First-principles data

r2SCAN+rVV10 on rescaled r2SCAN geometries gives F trapped at a vacancy of Si in TiSi (Pnma) (remark: not checked against measurements) a log10 of the vacancies per host atom needed to trap half of the F (100 °C) of -49.5, a log10 of the vacancies per host atom needed to trap half of the F (400 °C) of -27.8 and a log10 of the vacancies per host atom needed to trap half of the F (800 °C) of -17.7. optB88-vdW//rev-vdW-DF2 gives the surface reaction Al(C$_2$H$_5$)(CH$_3$O)_ads → Al(CH$_3$O)_ads + C$_2$H$_5$_ads on Al$_3$Ta(110), Al termination (remark: the same calculation in rev-vdW-DF2 missed its lab check) an activation barrier from the adsorbed reactant of 1.02 eV. a collision-limit estimate on ωB97M-V//PBE0-D3(BJ) gives the gas-phase reaction Si(NMe2)3(OSiH3) → Si(NMe2)3 + OSiH3 (remark: not checked against measurements) a log10 of an upper bound on the high-pressure rate constant in s⁻¹ (200 °C) of -45.4, a log10 of an upper bound on the high-pressure rate constant in s⁻¹ (300 °C) of -34.1 and a log10 of an upper bound on the high-pressure rate constant in s⁻¹ (400 °C) of -26.1. r2SCAN+rVV10 predicts that the band of the Si-O stretch of O bonded to Hf and Si (mixed with the Hf-O stretch of O bonded to Hf and Si; one mode per cell) at the reacting site before the step O-HfCl3* + NH3 → O-HfCl2(NH2)* + HCl (earlier: HfCl4 binds at O-H and loses Cl as HCl) on α-cristobalite SiO2(101) with 4.9 single silanols per nm² (1.6 nm² cell) has a mean length of the stretching bonds of 1.620 Å, a Cartesian force constant between the bond's two atoms (along the bond) of 23.5 eV/Å² and a share of the named motion in the band of 54 %. DFT-r2SCAN predicts that Ge (Fd-3m) with Te on 3.12% of the Ge sites (1.4×10²¹ cm⁻³) (periodic array of neutral dopants, at the undoped r2SCAN lattice, no spin-orbit coupling, conduction band edge taken at L) (remark: not checked against measurements) has a shift of the valence band edge on doping (aligned at the host's cores) of -0.195 eV, a spectral weight kept by the valence band edge of 94 %, a share of the valence band edge on Te of 4.9 %, a shift of the conduction band edge on doping (aligned at the host's cores) of -0.183 eV, a spectral weight kept by the conduction band edge of 97 % and a share of the conduction band edge on Te of 3.7 %. HSE06 on r2SCAN geometries gives an O atom (bonded to 3 In and 1 Zn; 2.91 Å from the defect) at interstitial H (charge +1; as a hydroxyl; nearest metals Zn at 2.3 Å, Zn at 2.6 Å, Zn at 2.7 Å, In at 2.8 Å and In at 2.8 Å) in amorphous phase of In-Ga-Zn-O with 4:2:3 cation stoichiometry (remark: such values missed their lab check; a learned potential made the glass) a quadrupole coupling C_Q of ¹⁷O of 1.80 MHz. PBEsol on r2SCAN+rVV10 geometries gives perovskite SrTiO$_3$ with 1 W substituting for Ti and 1 Sr vacancy per 4 formula units (most stable configuration found, fully relaxed, P1 symmetry, pseudocubic a ≤ b ≤ c) (remark: this method missed its lab check) an optical permittivity along a of 6.22, an optical permittivity along b of 6.18 and an optical permittivity along c of 5.97. LAK on r2SCAN geometries gives InGaZnO4 (R3m) with Lu on 25% of the Zn sites (3.1×10²¹ cm⁻³) (crystal with Ga and Zn in separate layers, periodic array of neutral dopants, at the undoped r2SCAN lattice, no spin-orbit coupling) (remark: not checked against measurements) a band velocity relative to the undoped band's (corrected for the array's band folding, at the Fermi surface) of 1, a spectral weight kept by the unfolded band (at the Fermi surface) of 97 %, a share of the band on Lu (at the Fermi surface) of 2.2 % and a share of the band on the replaced atom before doping (at the Fermi surface) of 2.0 %. ωB97M-V//ωB97X-D3(BJ) gives the gas-phase ion-pair formation e⁻ + SeH(vinyl) → SeH⁻ + C2H3⁺ + e⁻ (remark: not checked against measurements) a thermochemical threshold energy at 0 K of 9.43 eV. harmonic transition-state theory on r2SCAN+rVV10//rev-vdW-DF2 gives CH$_3$CH$_2$CH$_2$* dissociation to CH$_3$CHCH$_2$* + H* on the TiN(100) surface exposing both N and Ti (remark: the same calculation in rev-vdW-DF2 missed its lab check on barriers) a log10 of the forward rate constant in s⁻¹ (200 °C) of 1.7, a log10 of the forward rate constant in s⁻¹ (300 °C) of 3.7, a log10 of the forward rate constant in s⁻¹ (400 °C) of 5.1 and a log10 of the backward rate constant in s⁻¹ (300 °C, per site at unit coverages) of 8.8. PBE0-D3(BJ)/SMD//B3LYP-D4 gives the aqueous reaction Si(OSiH$_3$)$_2$(CH$_3$)-OSiH$_3$ + H2O (Si–O cleavage, low-k organosilicate cluster model) (pure water, 3 explicit water molecules added, via the associative pathway) (remark: this method missed its lab check; the change with temperature is unreliable) a log10 of the Eyring rate per bond in s⁻¹ (80 °C, in pure water) of -5.1 and a log10 of the Eyring rate per bond in s⁻¹ (160 °C, in pure water) of -3.7. DFT-r2SCAN gives an O atom (bonded to 2 In, 1 Ga and 1 Zn; 3.91 Å from the defect) at an O vacancy (charge 0; the missing O was bonded to 1 In, 1 Ga and 2 Zn; nearest metals Zn at 1.4 Å, Zn at 1.7 Å, In at 2.3 Å, Ga at 2.7 Å and Ga at 3.1 Å) in InGaZnO$_4$ (amorphous, quench rate = 3 K/ps) (remark: such values missed their lab check; a learned potential made the glass; includes a lasting rearrangement of the glass) a quadrupole coupling C_Q of ¹⁷O of -1.79 MHz and a field-gradient asymmetry η of 0.17. CCSD(T)//ωB97X-D3(BJ) predicts that the gas-phase ligand exchange TaF5 + SiH2Cl2 → TaClF4 + SiH2ClF (remark: not checked against measurements; its basis overbinds saddles with such heavy atoms, so the barrier is probably too low) has an activation enthalpy at 298 K (from separated reactants, singlet path) of 32.1 kJ/mol. r2SCAN+rVV10 gives the reaction Ga* + 3 F* + 2 HNMe2(g) → Ga vacancy + GaF(NMe2)2(g) + 2 HF(g) at a top Ga atom (originally bonded to 5 F) on five-coordinate site of GaF$_3$(01$\bar{1}$2) (2.01 nm² supercell) (remark: this method missed its lab check on which materials etch) an overall reaction energy per atom removed of 5.53 eV. DFT-PBEsol predicts that Sc,H-codoped t-HfO$_2$ (P42/nmc) with 3.12% Sc on the cation sublattice and 1.56% H on the anion sublattice (fully relaxed, single Hf$_{31}$ScO$_{63}$H SQS) (remark: the same calculation in r2SCAN+rVV10 missed its lab check; functionals disagree widely) has a mean static permittivity (at fixed strain) of 83.1, a lowest principal static permittivity (at fixed strain) of 18.3, a middle principal static permittivity (at fixed strain) of 113.5 and a highest principal static permittivity (at fixed strain) of 117.6. ωB97M-V//ωB97X-D3(BJ) predicts that the gas-phase dissociation PdI2 → PdI + I (remark: not checked against measurements; unsure, as CCSD(T) disagrees; includes a large, rough spin-orbit shift) has a bond dissociation energy at 0 K of 1.32 eV. r2SCAN+rVV10 predicts that one Sb atom on suspended single-layer 1T-SnS$_2$ with a closest-spaced pair of V_S, one per face (TS for passing through the sheet) (remark: the spin state depends on the k-mesh) has a Hirshfeld moment of Sb of 0.09 μB and a net spin moment of 1 μB. r2SCAN on HSE06 geometries gives Zn incorporated on the In sublattice in bixbyite In$_2$O$_3$ (Ia$\bar{3}$, cubic) (charge 0, spin 1/2, on the In site with 6 O at a mean 2.19 Å, about C2 symmetry, nucleus: In with 6 O at 2.17 to 2.22 Å, 4.69 Å from the atom with the most spin, mean of 2 alike) (remark: a lower, rearranged state exists; the isotropic part lacks core polarization) an isotropic ¹¹⁵In hyperfine coupling a of -11.3 MHz and an axial ¹¹⁵In hyperfine coupling b (A∥ = a + 2b) of 0.23 MHz. ωB97X-D3(BJ) predicts that gaseous OsI3⁻ (quintet, anion of: osmium triiodide) has a zero-point energy of 0.041 eV. transition-state theory on r2SCAN+rVV10 gives the reaction O-[C3H9Si]* + MoCl5 → O-MoCl4* + [C3H9Si]Cl at a full inhibitor layer of (dimethylamino)trimethylsilane (bound by SiMe3(NMe2) + H* → SiC3H9* + C2H7N; 2.7 per nm²), less one molecule per cell, on a-WO$_3$ surface (4.1 OH nm⁻²) representing the native oxide of tungsten (lateral cell area 1.46 nm², under 10 Pa of gas) (remark: not checked against measurements; an unconfirmed saddle; one patch of a glass that a learned potential made; other bonds change too; with estimated vibrations) a log10 of the net rate per site in s⁻¹, ignoring competing reactions (250 °C) of -17.9, a log10 of the net rate per site in s⁻¹, ignoring competing reactions (400 °C) of -14.0 and a log10 of the net rate per site in s⁻¹, ignoring competing reactions (550 °C) of -11.5. LAK predicts that NW$_2$ (I4$_1$/amd, tetragonal) (remark: not checked against measurements; the lattice has imaginary phonons at 295 K in one or more functionals) has a Fermi surface area summed over both spins of 34.2 Å⁻², a mean Fermi velocity of 5.64 ×10⁵ m/s and a density of states at the Fermi level of 0.482 states/(eV atom). r2SCAN+rVV10 predicts that the reaction Ru(EtCp)2 → C14H17Ru* + H* (by C-H scission; Ru(EtCp)2 = bis(ethylcyclopentadienyl)ruthenium) at a full inhibitor layer of ethanol (bound by EtOH → C2H5O* + ½ H2; 6.7 per nm²), less one molecule per cell, on clean W(110) surface (surface cell area 1.48 nm²) (remark: the reference layer relaxed to a lower form) has a reacting C-H distance at the transition state of 1.57 Å, a reacting H-W distance at the transition state of 2.08 Å and a reacting C-W distance at the transition state of 2.45 Å. RPBE predicts that Ni vacancy diffusion along the Σ3(112)[1$\bar{1}$0] symmetric tilt grain boundary in CsCl-type NiAl (remark: not checked against measurements; may depend on the cell's width) has a migration barrier (along [1-10]) of 1.62 eV, a migration barrier (along [11-1]) of 1.97 eV, a migration barrier in the easiest direction minus the bulk's of -0.76 eV and a migration barrier in the easiest direction minus the bulk's, plus the segregation energy of -0.77 eV. r2SCAN with semicore states gives an O atom (bonded to 2 In and 2 Zn at 1.95 to 2.21 Å) in amorphous phase of In-Ga-Zn-O with 1:1:2 cation stoichiometry (quenched, defect-free, sample ID 6) (remark: such values missed their lab check; a learned potential made the glass) a quadrupole coupling C_Q of ¹⁷O of 2.31 MHz. DFT-PBEsol gives randomly placed Ni atoms on Si sites in NiSi2 (Fm-3m) (12.1 per 100 lattice sites, or 18% of the Si sites) a typical distance from Ni to the nearest Ni of 2.41 Å, a typical distance from Ni to the nearest Si of 2.26 Å and a typical distance from Si to the nearest Si of 2.64 Å. optB88-vdW//rev-vdW-DF2 gives the reaction CHCCHCHC* → CHCCH* + CHC* on Cu(111) (remark: not checked against measurements) a reaction energy (each species adsorbed separately) of 1.08 eV. PBE0-D3(BJ)//ωB97X-D3(BJ) gives the gas-phase dissociative ionization e⁻ + BMe2(SiCl3) → BMe2 + SiCl3⁺ + 2 e⁻ (remark: not checked against measurements) a thermochemical threshold energy at 0 K of 11.65 eV. r2SCAN-D4//ωB97X-D3(BJ) gives the gas-phase dissociative electron attachment e⁻ + V(SH)3 → V(SH)2 + SH⁻ (remark: not checked against measurements) a thermochemical threshold energy at 0 K of 0.96 eV. optB88-vdW//r2SCAN+rVV10 gives the reaction Ru(tmm)(CO)3 → Ru(tmm)(CO)2* + CO* (Ru(tmm)(CO)3 = tricarbonyl(trimethylenemethane)ruthenium) at a full inhibitor layer of 1,2,4-triazole (bound by triazole → C2H3N3*; 3.8 per nm²), less one molecule per cell, on clean Ru(0001) surface (surface cell area 1.57 nm²) (remark: not checked against measurements; the inhibitors move aside, over an unknown barrier; the top may be a constrained point on the way into the layer) a transition-state energy (relative to the separated reactants) of -0.53 eV and a shift of the transition-state energy by the inhibitor (inhibited less uninhibited surface, each at its best site) of 2.62 eV. harmonic transition-state theory on RPBE//rev-vdW-DF2 predicts that the reaction Co(tmeda)* → Co* + tmeda* on Co(0001) (tmeda: tetramethylethylenediamine) has a log10 of the forward rate constant in s⁻¹ (200 °C) of -3.7, a log10 of the forward rate constant in s⁻¹ (300 °C) of -0.8, a log10 of the forward rate constant in s⁻¹ (400 °C) of 1.2 and a log10 of the backward rate constant in s⁻¹ (300 °C, per site at unit coverages) of 12.0. RPBE ΔSCF on r2SCAN+rVV10 geometries predicts that an N atom (bonded to N and O) of intact adsorbed N2O on clean Ir(111) surface (adsorption density 0.98 nm⁻²) (remark: at best metastable, as a reacted form is lower) has a core-level N 1s binding energy (from the Fermi level, calibrated to one measured line) of 399.25 eV. rev-vdW-DF2//r2SCAN+rVV10 predicts that the reaction H* → H(g) (desorption of a radical) at a surface C atom at a step's edge on bilayer-stepped 4H-SiC(0001):H surface (2.62 nm² supercell) (remark: not checked against measurements) has a desorption energy of 4.53 eV.